Sb substituting for Si at the (011) twin boundary in C54 TiSi2, most stable site, one solute atom per 1.13 nm², with a the shortest axis and c the longest
functional: r²SCAN
shortest Sb–Ti interatomic distance involving the solute: 2.65 Å
shortest Sb–Si interatomic distance involving the solute: 2.69 Å
net Bader charge of the Sb solute: -0.63 e
Sb solute Voronoi volume: 16.0 Å^3